ThOBr (space group R-3m) was studied in r²SCAN+rVV10, where its size of the O NMR quadrupolar coupling CQ equals 0.541 MHz, its maximum oxygen nuclear quadrupole resonance (NQR) frequency equals 0.162 MHz, its Br-site Vzz equals 1.64 ×10²¹ V/m², its ηQ(Br) equals 0.00, its size of the Br NMR quadrupolar coupling CQ equals 12.2 MHz and its maximum bromine nuclear quadrupole resonance (NQR) frequency equals 6.11 MHz.

BaIr3Ge2 (space group P6/mmm) was studied in DFT-r2SCAN, where its size of the Ge NMR quadrupolar coupling CQ equals 29.7 MHz and its maximum germanium nuclear quadrupole resonance (NQR) frequency equals 4.95 MHz.

Ca2VWO6 (space group I4/m, tetragonal) was studied in r²SCAN+U, where its size of the V NMR quadrupolar coupling CQ equals 8.72 MHz, its maximum vanadium nuclear quadrupole resonance (NQR) frequency equals 1.87 MHz, its W-site Vzz equals 2.55 ×10²¹ V/m² and its ηQ(W) equals 0.28.

Within r²SCAN+rVV10, ZnMnAl4Se8 (space group P-4, tetragonal) is found to have a size of the Mn NMR quadrupolar coupling CQ of 6.60 MHz and a maximum manganese nuclear quadrupole resonance (NQR) frequency of 1.98 MHz.

Within r²SCAN+U, BaLaMnO4 (space group Pnma, orthorhombic) is found to have a size of the La NMR quadrupolar coupling CQ of 48.5 MHz, a maximum lanthanum nuclear quadrupole resonance (NQR) frequency of 10.4 MHz, a Mn-site Vzz of -3.56 ×10²¹ V/m², a ηQ(Mn) of 0.30, a size of the Mn NMR quadrupolar coupling CQ of 28.4 MHz and a maximum manganese nuclear quadrupole resonance (NQR) frequency of 8.38 MHz.

Within DFT-r2SCAN, Li3CrH6 (space group R-3c, rhombohedral) is found to have a size of the Cr NMR quadrupolar coupling CQ of 2.70 MHz, a maximum chromium nuclear quadrupole resonance (NQR) frequency of 1.35 MHz, a H-site Vzz of 0.81 ×10²¹ V/m², a ηQ(H) of 0.28, a size of the H NMR quadrupolar coupling CQ of 0.056 MHz and a maximum hydrogen nuclear quadrupole resonance (NQR) frequency of 0.046 MHz.

SrMg2In2 (space group I4/mmm) was studied in DFT-r2SCAN, where its size of the Mg NMR quadrupolar coupling CQ equals 2.13 MHz, its maximum magnesium nuclear quadrupole resonance (NQR) frequency equals 0.640 MHz, its In-site Vzz equals -2.28 ×10²¹ V/m², its ηQ(In) equals 0.00, its size of the In NMR quadrupolar coupling CQ equals 42.5 MHz and its maximum indium nuclear quadrupole resonance (NQR) frequency equals 7.08 MHz.

Within r²SCAN+rVV10, Bi2CuInSe5 (space group Cmc21, orthorhombic) is found to have a size of the In NMR quadrupolar coupling CQ of 177 MHz and a maximum indium nuclear quadrupole resonance (NQR) frequency of 29.4 MHz.

NiIn2SnTe (space group P4/mmm, tetragonal) was studied in r²SCAN+rVV10, where its size of the In NMR quadrupolar coupling CQ equals 625 MHz, its maximum indium nuclear quadrupole resonance (NQR) frequency equals 104 MHz, its Sn-site Vzz equals -48.8 ×10²¹ V/m², its ηQ(Sn) equals 0.00, its Te-site Vzz equals -7.30 ×10²¹ V/m² and its ηQ(Te) equals 0.00.

Within DFT-r2SCAN, LaCuAu2 (space group C2/c, monoclinic) is found to have a size of the Cu NMR quadrupolar coupling CQ of 39.3 MHz and a maximum copper nuclear quadrupole resonance (NQR) frequency of 19.8 MHz.

Within DFT-r2SCAN, HfZr2O (space group Pnna, orthorhombic) is found to have a size of the Zr NMR quadrupolar coupling CQ of 11.4 MHz, a maximum zirconium nuclear quadrupole resonance (NQR) frequency of 3.08 MHz, an O-site Vzz of -0.58 ×10²¹ V/m², a ηQ(O) of 0.72, a size of the O NMR quadrupolar coupling CQ of 0.361 MHz and a maximum oxygen nuclear quadrupole resonance (NQR) frequency of 0.100 MHz.

Ba2VSe3F2 (space group Pnma, orthorhombic) was studied in DFT-r2SCAN, where its size of the V NMR quadrupolar coupling CQ equals 2.32 MHz, its maximum vanadium nuclear quadrupole resonance (NQR) frequency equals 0.468 MHz, its F-site Vzz equals 0.42 ×10²¹ V/m² and its ηQ(F) equals 0.85.